First-principles data

PBEsol on rescaled r2SCAN geometries predicts that an interstitial oxygen atom paired with a substitutional phosphorus atom on the ruthenium site in hexagonal Ru in #194 (96-site supercell, 2.98 Å apart, sharing 3 host neighbours, O beside 4 Ru) (remark: not checked against measurements) has a binding energy Eb (positive values indicate an attractive interaction) of -0.153 eV.